Calculations on AgCrTiS₄ [P2₁/m] with r²SCAN yield a first-neighbor distance r(Cr–S) of 2.37 Å, a first-neighbor distance r(Ti–S) of 2.41 Å and a first-neighbor distance r(Ag–S) of 2.59 Å.

With r²SCAN, we obtain for CaGaAs [Pnma] a solar-weighted absorptance of an optically thick sample of 59 %, a visible light transmission (VLT) through a 10 nm film of 25 %, a spectral width of the hyperbolic regime of 0.00 eV and an average imaginary part of the interband relative permittivity (800–2500 nm) of 7.6.

With r²SCAN+rVV10, we obtain for Ba₂CaGa₂P₄ [C2/m] a mean Ba Bader volume of 27.5 Å3, a mean Ca Bader volume of 13.4 Å3, a mean Ga Bader volume of 15.0 Å3 and a mean P Bader volume of 31.0 Å3.

With r²SCAN+U, we obtain for Sr3YMn2O8 [Amm2] a mean Sr Bader volume of 15.7 Å3, a mean Y Bader volume of 13.4 Å3, a mean Mn Bader volume of 6.9 Å3 and a mean O Bader volume of 13.2 Å3.

Calculations on Cs₂PbCuF₆ [Fm3̄m] with r²SCAN shifted to the HSE06 gap yield a long-wavelength refractive index of 1.65, an electronic contribution to the dielectric constant of 2.72, a n(589 nm) of 1.68, an Abbe number (νd) of 26, a direct absorption onset at α = 1 μm⁻¹ of 3.39 eV and a theoretical E_onset − Eg of 0.25 eV.

Calculations on Sr3Ir4Ga2 [C2/m] with r²SCAN yield a theoretical Eg of 0.00 eV.

With r²SCAN, we obtain for Ca₃Ga₂Si₂ [Immm] an unscreened free-carrier plasma energy ħω_p of 2.74 eV, an unscreened plasma energy (minimum over polarisation directions) of 1.27 eV, an energy of the lowest-lying plasmon of 0.77 eV, an interband transition threshold of 0.65 eV, a width of the transparency window above the plasmon of 0.00 eV and a solar-weighted absorptance of an optically thick sample of 58 %.

With r²SCAN+rVV10, we obtain for C₂₂H₂₂CuN₈O₄ [P1̄] a mean Cu spin moment together with the spin it induces in its surroundings of 1 Bohr magnetons.